| formula | space group | method | excess enthalpy over a mechanical mixture of Cm Ga₃Al₂PAs₄ and Cm Ga₃Al₂PSb₄ [meV atom⁻¹] |
|---|---|---|---|
| Ga₃Al₂PSb₃As | Cm | PBE | 2.860 |